BaCoInO4 (space group P63) / r2SCAN+U / crystal density 5.18 g/cm^3 / energy above the lowest-energy combination of other phases 139 meV per atom
CuCdNb4Br4F24 (space group P-1, #2) / rev-vdW-DF2 / crystal density 3.81 g/cm^3 / energy above the lowest-energy combination of other phases 20 meV per atom
Mn2Te2Se (space group C2/m, #12) / HSE06+D3 / crystal density 6.35 g/cm^3
Nb5N4 (space group I4/m, #87) / r2SCAN / crystal density 8.28 g/cm^3 / energy above the lowest-energy combination of other phases 115 meV per atom / cohesive energy (E_coh) 6.83 eV atom⁻¹ / density of states at the Fermi level 0.47 per eV per atom